DFT results

trigonal SrSc₂TiO₆ (P3̄m1) | DFT (r2SCAN) | ρ 4.082 g cm⁻³ | nearest-neighbor distance averaged over all atoms 2.066 Å | a 3.569 Å | c 11.85 Å | average distance from the Ti site to its 8 nearest neighbors 2.142 Å
orthorhombic BaSr₂CaTe₄ (Cmmm) | DFT-PBEsol | E_form -1.7 eV/atom
tetragonal Au₅AgSi (P4/mmm) | DFT-PBEsol | intrinsic resistivity at 300 K 9 μΩ·cm
AgCuHfSe3 (Cmcm), on the lattice of InCuHfSe3 | hybrid DFT (HSE06) | calculated min. direct gap 0.791 eV
monoclinic ScBiSb₂Se₂Te₄ (Pm), biaxially strained by +0.5% in the (010) plane | r2SCAN+D3(BJ) | volume 31 Å³ per atom
SrPb3S4 (R-3m), -0.5% uniaxial strain along [1-100] | DFT-PBEsol (remark: doubtful) | mean high-frequency relative permittivity 10.87 | directionally averaged long-wavelength refractive index 3.297
monoclinic FrKBrCl (P2/m) | hybrid DFT (HSE06) | m_e* 0.38 m₀
LaIrGeN (P4/nmm) | DFT-PBEsol | a 4.028 Å | c 8.452 Å | ρ 10.12 g cm⁻³ | nearest-neighbor distance averaged over all atoms 2.127 Å